Simulation summary

With a dielectric-dependent hybrid+SOC, we obtain for the junction between LaSc0.75Al0.25O3 and Ag0.5K0.5TaO3, (001) orientation, at the in-plane lattice constant of LaSc0.75Al0.25O3 (remark: this method failed a lab check: barrier for electrons) a conduction band offset (second layer relative to the first layer) of -2.452 eV.

With r2SCAN+rVV10, we obtain for an YOF(0001) [R-3m]/Cs2PbCl6(111) [Fm-3m] junction a work of separation W_sep of 0.31 J/m2, a shortest nearest-neighbor distance across the interface of 3.22 Å and an interface dipole of 0.30 eV.

Calculations on an AgCl(100) [Fm-3m]/TiO2(112) [I41/amd] junction with r2SCAN+rVV10 yield a work of separation W_sep of 0.55 J/m2, a shortest nearest-neighbor distance across the interface of 2.42 Å and an interface dipole of -0.14 eV.

Calculations on an YIr/InGaP2(001) Schottky junction with r2SCAN yield an interface energy E_int of -0.60 J/m2.

With r2SCAN+rVV10, we obtain for C2/c SrGa4O7(100) on P42/mnm MgF2(101) a work of separation W_sep of 1.48 J/m2, a shortest nearest-neighbor distance across the interface of 1.89 Å and an interface dipole of 0.61 eV.

Calculations on a PdCoO2(01-15) [R-3m]/Bi2Se3(0001) [R-3m] junction with r2SCAN+rVV10 (remark: this method failed a lab check: work of separation) yield a work of separation W_sep of 1.33 J/m2.

Calculations on a ZnTe(110) [F-43m]/CuGaTe2(110) [I-42d] junction with r2SCAN+rVV10 yield an ideal work of separation of 0.91 J/m2, a distance between the closest film and substrate atoms of 2.54 Å and an interface dipole of -0.04 eV.

Calculations on amorphous Al0.7Si0.3N1.1 on GaN with dielectric-dependent PBE0 (remark: a learned potential made the glass) yield a computed insulator band gap of 4.214 eV.

With r2SCAN+rVV10 with HSE06 band edges, we obtain for a Gd3BiO3(20-1) [C2/m]/InSe(0001) [R3m] heterostructure (remark: 4f levels left out) a valence band offset (film relative to the substrate) of 1.12 eV and a conduction band offset (film relative to the substrate) of 0.62 eV.

With r2SCAN, we obtain for a ScGe/InGaAs2(110) Schottky junction an interface energy E_int of 0.12 J/m2.

Calculations on an YNi3/ZnO(0001) Schottky junction with r2SCAN yield an interface energy E_int of -3.23 J/m2.

Calculations on Cu3Sn(001) [Pmmn] deposited on SnSe2(0001) [P-3m1] with r2SCAN+rVV10 with HSE06 band edges (remark: this method failed a lab check: a barrier's change between two metals on one substrate) yield an electron barrier height of 0.14 eV and a hole barrier height of 1.13 eV.